First-principles data

r2SCAN run on β-PbO2 (P42/mnm) finished: lowest optical phonon at the zone centre (negative if imaginary) = 43.87 cm⁻¹
PET-OMat-S (machine-learned potential) run on Al2SeS, sheet, +1% biaxial strain in its plane finished: lowest optical phonon at the zone centre (negative if imaginary) = 44.24 cm⁻¹
PBE run on silica (P6322, hexagonal), biaxially strained by +2.4% in the (0001) plane finished: lowest optical phonon at the zone centre (negative if imaginary) = -45.18 cm⁻¹
PET-OMat-S (machine-learned potential) run on Nb3Hf3C2N4 (Cm, monoclinic) finished: lowest optical phonon at the zone centre (negative if imaginary) = 77.91 cm⁻¹
r2SCAN+rVV10 run on ordered In0.5Ga0.5S (P-3m1, trigonal) finished: lowest optical phonon at the zone centre (negative if imaginary) = 19.15 cm⁻¹
PET-OMAD-S+D3(BJ) (machine-learned potential) run on ordered MoSe1.5Te0.5 (P3m1, trigonal) finished: lowest optical phonon at the zone centre (negative if imaginary) = 33.52 cm⁻¹
rigid-ion Morse (force field) run on TiZrSr2O6 (Amm2, orthorhombic), starting from the Amm2 structure (remark: doubtful) finished: lowest optical phonon at the zone centre (negative if imaginary) = 93.26 cm⁻¹
PBE run on tantala (Cmmm, orthorhombic), uniaxially strained by +1.5% along [100] finished: lowest optical phonon at the zone centre (negative if imaginary) = -25.59 cm⁻¹
PET-OMAD-S+D3(BJ) (machine-learned potential) run on ordered Sc0.5In0.5N (R-3m, rhombohedral), (10-10) plane strained biaxially by +3%, remaining dimensions unchanged finished: lowest optical phonon at the zone centre (negative if imaginary) = 114.7 cm⁻¹
PBEsol run on LuN (Fm-3m), +0.8% biaxial strain in the (001) plane finished: lowest optical phonon at the zone centre (negative if imaginary) = 189.0 cm⁻¹
MACE-MPA-0+D3(BJ) (machine-learned potential) run on H2Sb2HfO6 (P-3m1) finished: lowest optical phonon at the zone centre (negative if imaginary) = -86.18 cm⁻¹
PBEsol run on SnZrMg4O8 (F-43m, cubic) finished: lowest optical phonon at the zone centre (negative if imaginary) = 150.1 cm⁻¹, mean electronic relative permittivity = 3.764, long-wavelength refractive index (mean over directions) = 1.940, birefringence (extraordinary less ordinary index) = 0.000
PBEsol+D3(BJ) run on antifluorite lithium telluride finished: lowest optical phonon at the zone centre (negative if imaginary) = 287.4 cm⁻¹
PET-OMat-S (machine-learned potential) run on TiSi (Cmmm), +4.5% biaxial strain in the (001) plane finished: lowest optical phonon at the zone centre (negative if imaginary) = 142.1 cm⁻¹
PBEsol run on ordered CdS0.5Te0.5 (P3m1, trigonal), (0001) plane strained biaxially by +4.5%, remaining dimensions unchanged finished: lowest optical phonon at the zone centre (negative if imaginary) = 35.58 cm⁻¹
PBEsol run on MgTe3 (P-421m), -2% biaxial strain in the (001) plane finished: lowest optical phonon at the zone centre (negative if imaginary) = 31.83 cm⁻¹